Simulation summary

formula; system; theory; remark; energy (enthalpy) relative to Ab Bc stacking [meV per unit cell]; vdW gap d_vdW (atomic plane to atomic plane) [Å]
parallel bilayer of BN in Ab Ab stacking; under a vertical pressure of 2 GPa, sites lettered from the bottom, anions in capitals; rev-vdW-DF2; "not checked against measurements; sensitive to the choice of valence shells"; 43.96; 3.384